First-principles data

## HfSnS₃ in Pnma
HSE06 results
calculated Eg^dir: 1.83 eV

## InAlSe₃ in Cc
HSE06 results
calculated Eg^dir: 2.57 eV
calculated band gap including spin-orbit coupling: 2.49 eV

## InSb3S6 in Cmc21
HSE06 results
calculated Eg^dir: 2.03 eV
calculated band gap including spin-orbit coupling: 1.91 eV

## Ge2SiN4 in R-3
HSE06 results
calculated Eg^dir: 4.53 eV
calculated band gap including spin-orbit coupling: 4.49 eV

## MoO₂(TeO₃) in P2₁/m
HSE06 results
calculated Eg^dir: 3.68 eV
calculated band gap including spin-orbit coupling: 2.88 eV

## CsGaOF₂ in Pbcm
HSE06 results
calculated Eg^dir: 5.57 eV
calculated band gap including spin-orbit coupling: 5.57 eV

## Se₅S in P1
HSE06 results
calculated Eg^dir: 2.34 eV
calculated band gap including spin-orbit coupling: 2.06 eV

## SrGe₄O₉ in P321
HSE06 results
calculated Eg^dir: 5.16 eV